Compound  Symmetry  System  Method  Remark  Result  experimental value
Y4BiP3S4  No. 121  -  PBEsol  doubtful: the cell and its end members may not have kept one structure  enthalpy of mixing ΔH_mix from the P4/nmm end members YBiS and YPS 10.85 meV atom⁻¹  -
Rh3Zn  R-3m  Au substituting for Zn (site 2 of 2), 1 in 9  PBEsol  -  DOS within ~0.4 eV of E_F 1.222 states/eV per atom  -
Pt  Fm-3m  Fe substituting for Pt, 1 in 27  vdW-DF2  doubtful  ΔE_sub -0.79 eV  -
KAuTe  P63/mmc  -  r2SCAN  -  formation enthalpy -0.76 eV atom⁻¹  -
FeRhNi2 intermetallic  No. 139  (100) facet, 7.1 Å slab  HSE12s  -  DOS within ~0.2 eV of E_F 0.255 states/eV per atom; spin polarization ratio near the Fermi energy -33.54 %; maximum site-projected spin moment 3.680 μB  -
potassium manganese hydride K2MnH6  No. 225  -  r2SCAN  -  magnetic moment per atom 0.33 μB per atom  -
AuAg8  I4/mmm  (100) surface, 12.9 Å film  GAM  doubtful: it includes the strain energy of another functional's geometry  specific surface energy 0.73 J m⁻²  -
InAsO4 (indium arsenate)  No. 63  neutral V_As defect, simulation box of 36 atoms  PBEsol+D3  doubtful  calculated largest E_g near the Fermi energy 0.410 eV  -
Cu2GeSe2Te  No. 44  (100) facet, 6.1 Å slab  PBEsol  -  vacuum work function 5.18 eV  -
alpha-gallium(III) oxide  -  (0001) facet, 4.5 Å slab  r2SCAN  -  electron affinity 3.44 eV  Ga2O3 (β): electron affinity = 4 eV (bulk)
Sc6Ru5Sn intermetallic  No. 71  (001) facet, 13.5 Å slab  r2SCAN  -  specific surface energy 2.22 J m⁻²  -
NiBi4 intermetallic  No. 125  (100) facet, 9.7 Å slab  PBEsol+DMFT  -  long-time d-shell moment in the paramagnet (maximum over sites) 0.045 μB; largest unscreened (instantaneous) d-shell local moment 0.981 μB; quasiparticle mass enhancement factor m*/m_b 1.068  -